compound, space group, theory, result
Ta3V8Ir, R3m, r²SCAN, Fermi-level DOS including spin-orbit effects 0.73 per eV per atom; spin-orbit-corrected cohesive energy E_coh 5.70 eV atom⁻¹
Co3PtSe8, C2/m, r2SCAN+rVV10, Fermi-level DOS including spin-orbit effects 0.48 per eV per atom
Zr2Co2Ir2ZnIn, P-4m2, r²SCAN, Fermi-level DOS including spin-orbit effects 0.29 per eV per atom
Pt6SnSb, P4/mmm, r²SCAN, Fermi-level DOS including spin-orbit effects 0.39 per eV per atom
Li3Hg, Fm-3m, r²SCAN, Fermi-level DOS including spin-orbit effects 0.40 per eV per atom
TiTa14Cr, Cmmm, r²SCAN, Fermi-level DOS including spin-orbit effects 1.15 per eV per atom; spin-orbit-corrected cohesive energy E_coh 7.04 eV atom⁻¹
Hf2Mn3Al, P6_3/mmc, r²SCAN, Fermi-level DOS including spin-orbit effects 0.65 per eV per atom; spin-orbit-corrected cohesive energy E_coh 4.51 eV atom⁻¹
NaRhTeO6, P-31c, r²SCAN, Fermi-level DOS including spin-orbit effects 0.20 per eV per atom
NiIrSi, Pnma, r²SCAN, Fermi-level DOS including spin-orbit effects 0.64 per eV per atom; spin-orbit-corrected cohesive energy E_coh 5.73 eV atom⁻¹
Cu3SiTe4, I-42m, r2SCAN+rVV10, Fermi-level DOS including spin-orbit effects 0.47 per eV per atom
MnPdPtCu, F-43m, r²SCAN, Fermi-level DOS including spin-orbit effects 0.23 per eV per atom
WCoP8, P-31c, r²SCAN, Fermi-level DOS including spin-orbit effects 0.35 per eV per atom; spin-orbit-corrected cohesive energy E_coh 4.22 eV atom⁻¹